Computed values

At the DD-r2SCANH level, Al2Si2O7 (C2/m) (in the Sc2Si2O7 lattice) shows a theoretical band gap of 7.4 eV. According to HSE, Sn2OFI (Cmme) has a theoretical band gap of 2.2 eV.